DFT results

| formula | case | functional | specific surface energy [J/m^2] |
|---|---|---|---|
| β-NaAlO<sub>2</sub> | (110) surface plane | r2SCAN+rVV10 | 1.49 |